First-principles data

| crystal | symmetry | functional | remark | energy of mixing from ScNbSi and LuNbSi in the P4/nmm structure [meV/atom] |
|---|---|---|---|---|
| Lu3ScNb4Si4 | I4mm | HSE03 | doubtful: it includes the strain energy of another functional's geometry | 4.039 |